Computed values

When P on Ge's site next to a vacancy of Ge in diamond-cubic Ge (space group Fd-3m) (net spin 1 μB at charge 0 and 0 μB at charge -1) is calculated with DD-r²SCAN (remark: the spin is unsure; depends on the cell's size; from an extrapolated curve; such barriers missed their lab check, and real ones can be far lower), the ΔE$_{b}$ for hole capture, q = -1 (classical, from potential energy curves along the configuration coordinate) is 0.11 eV.
We ran HSE06 on r²SCAN geometries on an In atom (bonded to 6 O; 3.94 Å from the defect) at an O vacancy with one H 4.0 Å away (charge -1; as H on metal; the missing O was bonded to 2 In and 2 Zn; the metals nearest to the vacant site are Ga at 1.6 Å, In at 1.6 Å, Zn at 2.1 Å, Ga at 3.2 Å and Zn at 3.4 Å) in In-Ga-Zn oxide (amorphous, 3:1:1 metal atomic ratio) (remark: such values missed their lab check, which had only other elements; a learned potential made the glass; it may ionize in a larger cell; metals trap two of the electrons, and in HSE06 such forms are almost never as stable as charge +1) and found that its C_Q(¹¹⁵In) is -132 MHz.
When lattice diffusion of S in Cu is calculated with r²SCAN+rVV10 (remark: the same calculation in r2SCAN missed its lab check), the E$_{a}$ (diffusion, incl. any defect formation) is 1.59 eV.
When the band of the Hf-O stretch of O bonded to three Hf and Si (mixed with the skeletal bend at Si bonded to two Cl, two O and Si; one mode per cell) at the reacting site after the step O-H* + Si2Cl6 → O-Si(SiCl3)Cl2* + HCl (SiCl3 = trichlorosilyl) on hydroxylated monoclinic HfO2(-111), with 2.3 terminal OH and 2.3 bridging OH per nm² (1.3 nm² cell) is calculated with PBEsol (remark: not checked against measurements; the product may have lower forms; less sure, as it couples to atoms that were held), the infrared band strength per cell for out-of-plane polarisation is 1.2 km/mol.